First-principles data

Crystal  Symmetry  Case  Functional  Mean Fermi velocity [×10⁵ m/s]
tetragonal ZrGeSb  P4/nmm, #129  r2SCAN structure  HSE  8.49
alpha-Zr  -  r2SCAN structure  r²SCAN  4.85